{"compound": "Fe3PtNi4", "space_group": "R-3m", "system": "+2.25% biaxial strain in the (0001) plane", "method": "DFT (PBE)", "net spin moment [μB/atom]": 1.4}
{"compound": "V3CsSbO9", "space_group": "Pmn21", "method": "DFT (r2SCAN)", "net spin moment [μB/atom]": 0.2}
{"compound": "La3GdPt4Bi4 intermetallic", "space_group": "P-43m", "system": "+1.5% strain along [001], no Poisson relaxation", "method": "DFT (r2SCAN)", "net spin moment [μB/atom]": 0.6}
{"compound": "VOCl", "system": "freestanding sheet, biaxial in-plane strain ε = +2%", "method": "hybrid DFT (HSE06)", "net spin moment [μB/atom]": 0.7}